{"formula": "HfNbNiSi3", "sg": "Amm2", "xc": "PBEsol+DMFT", "max. long-lived d moment (PM state) [Bohr magnetons]": 0.080, "maximum instantaneous local moment of a d shell [Bohr magnetons]": 1.728, "m*/m_band": 1.139}
{"formula": "NiRu", "sg": "Pm-3m", "case": "at the lattice parameters of NiMn", "xc": "PBEsol+DMFT", "max. long-lived d moment (PM state) [Bohr magnetons]": 0.174, "maximum instantaneous local moment of a d shell [Bohr magnetons]": 1.591, "m*/m_band": 1.432}
{"formula": "Pt₂RhSn", "sg": "P4/mmm", "xc": "PBEsol+DMFT", "max. long-lived d moment (PM state) [Bohr magnetons]": 0.130, "maximum instantaneous local moment of a d shell [Bohr magnetons]": 1.204, "m*/m_band": 1.110}
{"formula": "MnPd₃", "sg": "R-3m", "xc": "PBEsol+DMFT", "max. long-lived d moment (PM state) [Bohr magnetons]": 4.110, "maximum instantaneous local moment of a d shell [Bohr magnetons]": 4.190}
{"formula": "Al₂PtRh", "sg": "Fm-3m", "xc": "PBEsol+DMFT", "max. long-lived d moment (PM state) [Bohr magnetons]": 0.117, "maximum instantaneous local moment of a d shell [Bohr magnetons]": 1.108, "m*/m_band": 1.089}
{"formula": "CoZr₅", "sg": "P4/mmm", "case": "shear strain of +4.5% between the [100] and [001] directions", "xc": "PBEsol+DMFT", "max. long-lived d moment (PM state) [Bohr magnetons]": 0.424, "maximum instantaneous local moment of a d shell [Bohr magnetons]": 1.488, "m*/m_band": 1.177}
{"formula": "Fe", "sg": "Fm-3m", "case": "external pressure of 7.5 GPa", "xc": "PBEsol+DMFT", "max. long-lived d moment (PM state) [Bohr magnetons]": 0.554, "maximum instantaneous local moment of a d shell [Bohr magnetons]": 1.890, "m*/m_band": 1.815}
{"formula": "MgRh2Al", "sg": "Fm-3m", "xc": "PBEsol+DMFT", "max. long-lived d moment (PM state) [Bohr magnetons]": 0.027, "maximum instantaneous local moment of a d shell [Bohr magnetons]": 1.069, "m*/m_band": 1.093}
{"formula": "Cu3Au-type Ni₃Sn", "xc": "PBEsol+DMFT", "max. long-lived d moment (PM state) [Bohr magnetons]": 0.092, "maximum instantaneous local moment of a d shell [Bohr magnetons]": 0.986, "m*/m_band": 1.600}
{"formula": "CN₂Ti₃", "sg": "I4/mmm", "xc": "PBEsol+DMFT", "max. long-lived d moment (PM state) [Bohr magnetons]": 0.075, "maximum instantaneous local moment of a d shell [Bohr magnetons]": 1.476, "m*/m_band": 1.143}
{"formula": "ZrPt2Ni", "sg": "P4/mmm", "xc": "PBEsol+DMFT", "max. long-lived d moment (PM state) [Bohr magnetons]": 0.035, "maximum instantaneous local moment of a d shell [Bohr magnetons]": 1.010, "m*/m_band": 1.168}
{"formula": "MnNaSb", "sg": "P4/nmm", "xc": "PBEsol+DMFT", "remark": "not the ground state", "max. long-lived d moment (PM state) [Bohr magnetons]": 3.896, "maximum instantaneous local moment of a d shell [Bohr magnetons]": 3.985}
{"formula": "Mg2OsRuO8", "sg": "P2", "xc": "PBEsol+DMFT", "max. long-lived d moment (PM state) [Bohr magnetons]": 1.467, "maximum instantaneous local moment of a d shell [Bohr magnetons]": 2.087}
{"formula": "C11b Cr2Al", "sg": "I4/mmm", "case": "-1.6% biaxial strain in the (110) plane", "xc": "PBEsol+DMFT", "max. long-lived d moment (PM state) [Bohr magnetons]": 0.251, "maximum instantaneous local moment of a d shell [Bohr magnetons]": 1.939, "m*/m_band": 1.324}
{"formula": "Ni₂Sn₃", "sg": "P-3m1", "xc": "PBEsol+DMFT", "max. long-lived d moment (PM state) [Bohr magnetons]": 0.060, "maximum instantaneous local moment of a d shell [Bohr magnetons]": 0.947, "m*/m_band": 1.173}
{"formula": "Mg₂Rh", "sg": "C2/m", "xc": "PBEsol+DMFT", "max. long-lived d moment (PM state) [Bohr magnetons]": 0.003, "maximum instantaneous local moment of a d shell [Bohr magnetons]": 0.928, "m*/m_band": 1.040}
{"formula": "AgPt₂V", "sg": "P4/mmm", "xc": "PBEsol+DMFT", "max. long-lived d moment (PM state) [Bohr magnetons]": 0.398, "maximum instantaneous local moment of a d shell [Bohr magnetons]": 1.914, "m*/m_band": 1.261}
{"formula": "B₂FeO₆Sc", "sg": "R-3", "xc": "PBEsol+DMFT", "remark": "not the ground state", "max. long-lived d moment (PM state) [Bohr magnetons]": 4.734, "maximum instantaneous local moment of a d shell [Bohr magnetons]": 4.758}
{"formula": "Au₂Ba₂CoO₂Se₂", "sg": "I4/mmm", "xc": "PBEsol+DMFT", "max. long-lived d moment (PM state) [Bohr magnetons]": 2.859, "maximum instantaneous local moment of a d shell [Bohr magnetons]": 2.897}
{"formula": "TiAuGa", "sg": "F-43m", "case": "on the lattice of HfAuGa", "xc": "PBEsol+DMFT", "max. long-lived d moment (PM state) [Bohr magnetons]": 0.062, "maximum instantaneous local moment of a d shell [Bohr magnetons]": 1.638}
{"formula": "FeRh4Ge3", "sg": "P4/mmm", "xc": "PBEsol+DMFT", "max. long-lived d moment (PM state) [Bohr magnetons]": 2.806, "maximum instantaneous local moment of a d shell [Bohr magnetons]": 2.943}
{"formula": "FePt", "sg": "P4/mmm", "case": "at the lattice parameters of TaPt", "xc": "PBEsol+DMFT", "max. long-lived d moment (PM state) [Bohr magnetons]": 2.919, "maximum instantaneous local moment of a d shell [Bohr magnetons]": 3.046}
{"formula": "Sr2MnO2Cl2", "sg": "I4/mmm", "xc": "PBEsol+DMFT", "max. long-lived d moment (PM state) [Bohr magnetons]": 4.785, "maximum instantaneous local moment of a d shell [Bohr magnetons]": 4.807}
{"formula": "half-Heusler BiHfRh", "xc": "PBEsol+DMFT", "max. long-lived d moment (PM state) [Bohr magnetons]": 0.008, "maximum instantaneous local moment of a d shell [Bohr magnetons]": 1.156}